Computed values

formula; symmetry; case; functional; remark; result
Rh(CH2CHCH2)3 + AlH3 → RhH(CH2CHCH2)2 + AlH2(CH2CHCH2) TS (ligand exchange, gas phase); -; singlet pathway, elementary step 1 of 2; ωB97X-D3(BJ); -; "magnitude of the imaginary frequency 226 cm-1; Rh-Al distance (additional bond between the two reactants) 3.21 Å; Rh-Al Mayer bond order (additional bond between the two reactants) 0.13; total Hirshfeld charge on the first reactant's atoms 0.40 e"
rock-salt lutetium monotelluride; -; crystal structure from r2SCAN; LAK + Boltzmann transport with a constant mean free path; "the same calculation in r2SCAN missed its lab check; without dispersion, so weakly bound layers or chains may lie too far apart; the lattice has imaginary phonons at 295 K in one or more functionals"; "apparent carrier density from the size of the mean Hall coefficient at 295 K 2.31 ×10²² cm⁻³; Hall mobility at 295 K per nm of mean free path 2.35 cm²/(V s)"
gaseous GeCl4; -; name: germanium tetrachloride; ωB97M-V//ωB97X-D3(BJ); -; "Cl 3p share of the orbital emptied by vertical ionization 100 %; root-mean-square radius of the orbital emptied by vertical ionization 2.2 Å"
amorphous indium zinc oxide with an atomic In:Zn ratio of 1:1; -; "In atom (bonded to 5 O; 2.96 Å from the defect) at interstitial H (charge -1; as H on metal; nearest metals Zn at 1.7 Å, In at 1.8 Å, Zn at 2.7 Å, Zn at 2.8 Å and Zn at 2.8 Å)"; LAK on r2SCAN geometries; "such values missed their lab check, which had only other elements; a learned potential made the glass; usually not the lowest form at this charge"; quadrupole coupling C_Q of ¹¹⁵In -216 MHz
zinc-blende GeSi; F-43m; Y on Si's site, ordered model, charge +1, Y relaxed off the site; r²SCAN; "rough, as its electronic state depends on the k-points; sensitive to a small gap between the defect's levels"; "on-site force constant of Y (softest direction) 4.2 eV/Å²; on-site force constant of Y (intermediate direction) 6.9 eV/Å²; on-site force constant of Y (stiffest direction) 13.9 eV/Å²"
gas-phase dissociation SiEtCl3⁺ → SiCl3 + C2H5⁺; -; -; ωB97M-V//ωB97X-D3(BJ); not checked against measurements; dissociation energy at 0 K 1.79 eV
the reaction CH3NCH* → CH3NC* + H* on Rh(111); -; -; r2SCAN+rVV10//rev-vdW-DF2; "the same calculation in rev-vdW-DF2 missed its lab check; the slab's lower magnetic state isn't used"; activation barrier from the adsorbed reactant 0.75 eV
3C-SiC:P (F-43m, [P] = 1.5×10²¹ cm⁻³, 3.12% of Si sites); -; periodic dopants in charge state q = 0, undoped lattice parameters from r2SCAN, w/o SOC; TASK on r2SCAN geometries; not checked against measurements; "shift of the valence band edge on doping (aligned at the host's cores) -0.055 eV; spectral weight kept by the valence band edge 99 %; share of the valence band edge on P 0.8 %; shift of the conduction band edge on doping (aligned at the host's cores) -0.094 eV; spectral weight kept by the conduction band edge 99 %; share of the conduction band edge on P 4.5 %"
alpha-quartz silica; -; (Sn_Si + S_O) complex, charge 0, atom: S with 1 Si at 2.08 Å and 1 Sn at 2.31 Å, part of the defect; r²SCAN; -; Bader charge of S (ground state) -1.05 e
SiHF3* on tetragonal MoSi2(110) (Mo/Si termination); -; -; RPBE//rev-vdW-DF2; the same calculation in rev-vdW-DF2 missed its lab check on binding energies; "harmonic free energy of adsorption at 10 Pa (200 °C) 0.66 eV; harmonic free energy of adsorption at 10 Pa (300 °C) 0.90 eV; harmonic free energy of adsorption at 10 Pa (400 °C) 1.14 eV"
Al(CH3)/NiAl(110) with mixed Al/Ni termination; -; -; optB88-vdW//rev-vdW-DF2; the same calculation in rev-vdW-DF2 missed its lab check; formation energy (against Al(s), CH4(g) and H2(g)) -0.39 eV
gaseous MgCp(OH); -; -; PBE0-D3(BJ); -; "shortest Mg-C distance (centre to ligand) 2.300 Å; longest Mg-C distance (centre to ligand) 2.308 Å; Mg-O distance (centre to ligand) 1.790 Å; intrinsic atomic orbital charge on the central Mg 1.76 e; Bader charge on the central Mg 1.73 e"
ruthenium in fcc copper at the (111)/(-1-15)[1-10] asymmetric tilt boundary (Σ = 9); -; one impurity atom per 1.00 nm²; r²SCAN; not checked against measurements; free-surface segregation energy from a substitutional site in bulk Cu (negative if bound) (solute left where the cleavage finds it) 0.32 eV
a 4-atom Mo cluster on fluorinated α-Al2O3(0001), with 15.3 bridging F per nm²; -; lowest form found, unreacted with the surface; rev-vdW-DF2; the same calculation in r2SCAN+rVV10 missed its lab check; "binding energy per atom against isolated adatoms (positive if bound) 2.82 eV; energy to detach one atom as an isolated adatom 4.31 eV; energy per atom relative to the bulk metal 3.79 eV; binding energy per atom against free atoms (positive if bound) 2.97 eV; energy to split into adsorbed clusters of 2 and 2 atoms 2.47 eV"
Si(100)-(2×1) with two Cl per dimer, one on each dimer atom; -; B2H6 adsorbed, 1.18 nm² slab cell, gas phase at 10 Pa; transition-state theory on r2SCAN+rVV10; not checked against measurements; log10 of the equilibrium fractional coverage by the intact molecule, ignoring reactions (250 °C) -8.8
(0001) face of ruthenium with 25% of its hcp hollows filled by oxygen in a 2×2 superstructure; -; Ta atom (bonded to 5 N) of intact adsorbed Ta(NMe2)5, surface coverage 0.99 nm⁻²; r2SCAN ΔSCF on r2SCAN+rVV10 geometries; "its lab check passed, but had no case like this; its calibration, in a metal, may not carry over; less sure for a transition metal in a compound"; core-level Ta 4f7/2 binding energy (from the Fermi level, calibrated to one measured line) 24.53 eV